According to PBE0-D3(BJ), gaseous [Zn(acac)2]2 (acac: acetylacetonato) has a Zn-O distance (centre to ligand) of 1.941 Å, an intrinsic atomic orbital charge on the central Zn of 1.53 e, a Bader charge on the central Zn of 1.39 e and a distance between the two central atoms of 3.609 Å.

According to ωB97X-D3(BJ), gaseous Zn(OMe)⁺ (singlet, cation of: methoxozinc) (remark: the ion is at best metastable) has a Zn-O distance of 1.757 Å.

According to B3LYP-D4/C-PCM, the intermediate in the aqueous cleavage of the Zn-O bond of Zn(OH)(H2O)2-OZn(OH)(H2O)2 (a cluster model of an oxide of In, Ga, Zn or Sn, such as IGZO or ITO) by HO2⁻ (keeping its O-O bond) (3 further explicit waters, etchant at 1 mol/L, a path on which the metal first binds the new group; at this point: with the bond whole and a new group other than water on the metal) has a Zn-O distance (bond to the leaving group) of 2.009 Å.

At the B3LYP-D4/C-PCM level, the first transition state in the aqueous cleavage of the Zn-O bond of Zn(OH)(H2O)2-OGa(OH)2(H2O) (a cluster model of an oxide of In, Ga, Zn or Sn, such as IGZO or ITO) by F⁻ (3 further explicit waters, etchant at 1 mol/L, a path on which the metal first binds the new group; at this point: Zn-F forms) shows a Zn-O distance (bond to the leaving group) of 1.995 Å, a magnitude of the imaginary frequency of 107 cm-1, a Zn-F distance (forming bond) of 2.506 Å and an angle between the forming bond and the bond to the leaving group of 85 degrees.

At the ωB97X-D3(BJ) level, gaseous Zn(OMe)2 (name: dimethoxozinc) shows a Zn-O distance (center to ligand) of 1.765 Å and a O-Zn-O angle of 175 degrees.

At the ωB97X-D3(BJ) level, gaseous Zn(OiPr) (name: isopropoxozinc) shows a Zn-O distance of 1.828 Å.

At the B3LYP-D4/C-PCM level, the intermediate in the aqueous cleavage of the Zn-O bond of Zn(OH)(H2O)2-OSn(OH)3 (a cluster model of an oxide of In, Ga, Zn or Sn, such as IGZO or ITO) by HCl (3 further explicit waters, etchant at 1 mol/L, its parts already together, a path on which the metal first binds the new group; at this point: with the bond whole and a new group other than water on the metal) shows a Zn-O distance (bond to the leaving group) of 2.027 Å, a Zn-Cl distance (new bond) of 2.232 Å and an angle between the new bond and the bond to the leaving group of 115 degrees.

According to B3LYP-D4/C-PCM, the first transition state in the aqueous cleavage of the Zn-O bond of Zn(OH)(H2O)2-OIn(OH)2(H2O) (a cluster model of an oxide of In, Ga, Zn or Sn, such as IGZO or ITO) by oxalic acid (3 further explicit waters, etchant at 1 mol/L, a path on which the metal first binds the new group; at this point: Zn-O forms) has a Zn-O distance (bond to the leaving group) of 1.965 Å, a magnitude of the imaginary frequency of 67 cm-1, a Zn-O distance (forming bond) of 2.785 Å and an angle between the forming bond and the bond to the leaving group of 69 degrees.

According to B3LYP-D4/C-PCM, the third transition state in the aqueous cleavage of the Zn-O bond of Zn(OH)(H2O)2-OZn(OH)(H2O)2 (a cluster model of an oxide of In, Ga, Zn or Sn, such as IGZO or ITO) by H2PO4⁻ (3 further explicit waters, etchant at 1 mol/L, a path on which the metal first binds the new group; at this point: Zn-O breaks) has a Zn-O distance (bond to the leaving group) of 2.761 Å and a magnitude of the imaginary frequency of 90 cm-1.

At the B3LYP-D4/C-PCM level, the first transition state in the aqueous cleavage of the Zn-O bond of Zn(OH)(H2O)2-OIn(OH)2(H2O) (a cluster model of an oxide of In, Ga, Zn or Sn, such as IGZO or ITO) by H3PO4 (3 further explicit waters, etchant at 1 mol/L, a path on which the metal first binds the new group; at this point: Zn-O forms) shows a Zn-O distance (bond to the leaving group) of 1.985 Å, a magnitude of the imaginary frequency of 96 cm-1, a Zn-O distance (forming bond) of 2.616 Å and an angle between the forming bond and the bond to the leaving group of 82 degrees.

At the B3LYP-D4/C-PCM level, the transition state in the aqueous cleavage of the Zn-O bond of Zn(OH)(H2O)2-OZn(OH)(H2O)2 (a cluster model of an oxide of In, Ga, Zn or Sn, such as IGZO or ITO) by water (helped by NH3) (3 further explicit waters, etchant at 1 mol/L, hydrolysis; at this point: Zn-O breaks) shows a Zn-O distance (bond to the leaving group) of 2.955 Å and a magnitude of the imaginary frequency of 136 cm-1.

At the B3LYP-D4/C-PCM level, the second transition state in the aqueous cleavage of the Zn-O bond of Zn(OH)(H2O)2-OIn(OH)2(H2O) (a cluster model of an oxide of In, Ga, Zn or Sn, such as IGZO or ITO) by H3PO4 (3 further explicit waters, etchant at 1 mol/L, a path on which the metal first binds the new group; at this point: Zn-O breaks) shows a Zn-O distance (bond to the leaving group) of 3.007 Å and a magnitude of the imaginary frequency of 77 cm-1.

According to ωB97X-D3(BJ), gaseous Zn(acac) (name: (acetylacetonato)zinc) has a Zn-O distance (center to ligand) of 1.979 Å and a O-Zn-O angle of 94 degrees.

At the B3LYP-D4/C-PCM level, Zn(OH)(H₂O)₂-OGa(OH)₂(H₂O) dissolved in water (before any attack on the bond shown by the dash, its lowest tautomer has a proton moved) shows a Zn-O distance (bond to the leaving group) of 2.011 Å.

At the ωB97X-D3(BJ) level, the protolytic elimination of HCl from ZnCl₂ + H₂O₂ to form Zn(OOH)Cl in the gas phase shows a Zn-O distance (new bond in the first product) of 1.80 Å, a Zn-O Mayer bond order (new bond in the first product) of 0.96, a Hirshfeld charge on the Zn in the first product of 0.61 e, a H-Cl distance (new bond in the second product) of 1.28 Å and a H-Cl Mayer bond order (new bond in the second product) of 0.99.

At the ωB97X-D3(BJ) level, the reactant complex of the gas-phase ligand exchange Al(CH3CH(CH3)O)(CH3)2 + Zn(C2H5)2 → Al(C2H5)(CH3)2 + Zn(CH3CH(CH3)O)(C2H5) (singlet) shows a Zn-O distance (bond that the reaction forms) of 2.28 Å and a Zn-O Mayer bond order (bond that the reaction forms) of 0.16.